Simulation summary

1. zirconium tantalum carbide ZrTa2C3 (space group P-3m1, trigonal), (10-10)-oriented surface, 5.5 Å film: DFT (PBEsol) average distance from each atom to its closest neighbor 2.039 Å, slab thickness between the outermost nuclei 4.310 Å, shortest nearest-neighbor distance 1.986 Å
2. scandium hafnium nitride ScHf4N5 (space group I4/m, tetragonal), (001)-oriented surface, 9.0 Å film: DFT (PBE) average distance from each atom to its closest neighbor 2.172 Å, slab thickness between the outermost nuclei 6.945 Å, shortest nearest-neighbor distance 2.071 Å
3. Ge2SSe (space group P2_1/m, monoclinic), 2D sheet, 4 layers: rev-vdW-DF2 average distance from each atom to its closest neighbor 2.487 Å, z_max − z_min of the atomic positions 18.55 Å, average layer-to-layer distance 5.333 Å
4. lanthanum yttrium silicide LaYSi (space group I4/mmm, tetragonal), (100)-oriented surface, 8.9 Å film: DFT (PBEsol) average distance from each atom to its closest neighbor 2.980 Å, slab thickness between the outermost nuclei 7.707 Å, shortest nearest-neighbor distance 2.845 Å
5. TaVNbWO8 (space group Imm2), (100) surface, 10.0 Å film: DFT (PBEsol) average distance from each atom to its closest neighbor 1.902 Å, slab thickness between the outermost nuclei 9.258 Å, shortest nearest-neighbor distance 1.737 Å
6. SSb4Se3Te2 (space group Cm, monoclinic), 2D sheet, 1 layer: r²SCAN+D3(BJ) average distance from each atom to its closest neighbor 2.839 Å, z_max − z_min of the atomic positions 7.002 Å, length of lattice vector a 4.075 Å, lattice parameter b 7.060 Å
7. NiFe intermetallic (space group P-6m2, hexagonal), (11-20)-oriented surface, 4.9 Å film: DFT (PBEsol) average distance from each atom to its closest neighbor 2.392 Å, slab thickness between the outermost nuclei 3.619 Å, shortest nearest-neighbor distance 2.384 Å
8. gallium aluminum nitride GaAl2N3 (space group Imm2, orthorhombic), (010)-oriented surface, 9.4 Å film: DFT (PBEsol) average distance from each atom to its closest neighbor 1.859 Å, slab thickness between the outermost nuclei 7.894 Å, shortest nearest-neighbor distance 1.791 Å